Simulation summary

a-GaZnO (Ga:Zn = 5:1), Ga atom (bonded to 4 O; 2.87 Å from the defect) at an O vacancy (charge +2; the missing O was bonded to 3 Ga; nearest metals Ga at 2.1 Å, Ga at 2.6 Å, Ga at 2.7 Å, Ga at 2.9 Å and Ga at 3.8 Å) / r2SCAN (remark: not checked against measurements; a learned potential made the glass; includes a lasting rearrangement of the glass; without the cell's charged background, about 0.2 eV higher per unit of positive charge; with the core hole its sign may differ) / initial-state chemical shift of the Ga 1s binding energy from its mean in the defect-free film 0.73 eV / ΔEB(Ga 1s, initial state) with respect to the same site in the defect-free cell 0.12 eV
Ga2O3 with an amorphous structure, Ga atom (bonded to 4 O; 2.99 Å from the defect) at an O vacancy with one H 2.3 Å away (charge -1; as H on metal; the missing O was bonded to 3 Ga; the metals nearest to the vacant site are Ga at 1.0 Å, Ga at 1.7 Å, Ga at 3.0 Å, Ga at 3.5 Å and Ga at 3.6 Å) / r2SCAN (remark: not checked against measurements; a learned potential made the glass; metals trap two of the electrons; includes a lasting rearrangement of the glass; without the cell's charged background, about 0.2 eV higher per unit of positive charge; with the core hole its sign may differ) / initial-state chemical shift of the Ga 1s binding energy from its mean in the defect-free film -0.13 eV / ΔEB(Ga 1s, initial state) with respect to the same site in the defect-free cell -0.23 eV
a-GaZnO (Ga:Zn = 2:1), Ga atom (bonded to 4 O; 3.83 Å from the defect) at interstitial H (charge -1; as H on metal; nearest metals Ga at 1.5 Å, Ga at 2.5 Å, Ga at 2.8 Å, Ga at 3.0 Å and Ga at 3.1 Å) / r2SCAN (remark: not checked against measurements; a learned potential made the glass; usually not the lowest form at this charge; without the cell's charged background, about 0.2 eV higher per unit of positive charge; with the core hole its sign may differ) / initial-state chemical shift of the Ga 1s binding energy from its mean in the defect-free film 0.09 eV / ΔEB(Ga 1s, initial state) with respect to the same site in the defect-free cell 0.05 eV
a-InGaO (In:Ga = 1:5), Ga atom (bonded to 4 O; 3.44 Å from the defect) (the higher in shift of 2 such) at an O vacancy with one H 2.2 Å away (charge -1; as H on metal; the missing O was bonded to 3 Ga; the metals nearest to the vacant site are Ga at 1.5 Å, Ga at 1.6 Å, Ga at 2.2 Å, In at 3.2 Å and Ga at 3.4 Å) / r2SCAN (remark: not checked against measurements; a learned potential made the glass; metals trap two of the electrons, and in HSE06 such forms are almost never as stable as charge +1; without the cell's charged background, about 0.2 eV higher per unit of positive charge; with the core hole its sign may differ) / initial-state chemical shift of the Ga 1s binding energy from its mean in the defect-free film 0.21 eV / ΔEB(Ga 1s, initial state) with respect to the same site in the defect-free cell -0.04 eV